adsorbate-free Mo (110) facet, surface Mo atom (bonded to 10 Mo, and to O and C of the adsorbate; level with the adsorbate-free surface's top heavy atom; one of 2 alike) beside intact adsorbed RuCpEt(CO)2, areal coverage of 0.89 per square nanometer / RPBE ΔSCF on r²SCAN+rVV10 geometries (remark: its lab check passed, but had no case like this) / Mo 3d5/2 core-level binding energy relative to E<sub>F</sub> (calibrated against one experimental peak) 227.79 eV / ΔBE(Mo 3d5/2) vs. the substrate peak -0.11 eV
amorphous Al<sub>2</sub>O<sub>3</sub> film between (110)-oriented molybdenum electrodes, mean line of the regular Mo atoms inside the electrode in a stack / r²SCAN ΔSCF (remark: one small model of the interface; the stack has a lower, rebuilt form) / Mo 3d5/2 core-level binding energy referenced to E<sub>F</sub> and calibrated against one experimental peak 228.08 eV